Computed values

formula; space group; functional; lattice contribution to the thermal conductivity along a at room temperature (Boltzmann transport, r2SCAN functional) [W m⁻¹ K⁻¹]; lattice contribution to the thermal conductivity along b at room temperature (Boltzmann transport, r2SCAN meta-GGA) [W m⁻¹ K⁻¹]; κph ∥ c (300 K, BTE, r2SCAN) [W m⁻¹ K⁻¹]; r2SCAN BTE mean free path Λ50 at 50% thermal conductivity accumulation at room temperature [nm]; κL (avg., isotopically pure, 300 K, r2SCAN-BTE) [W m⁻¹ K⁻¹]; τ_4ph⁻¹/τ_tot⁻¹ for heat-carrying modes (r2SCAN-BTE, T = 300 K) [%]
ordered Mg₀.₅Cd₀.₅GeP₂; I4̄; r2SCAN; 13.89; 13.89; 13.05; 300.9; 14.26; 8.5
Lu₂ZnS₄; Pnma; r2SCAN; 3.82; 5.22; 5.10; 134.7; 4.74; 7.3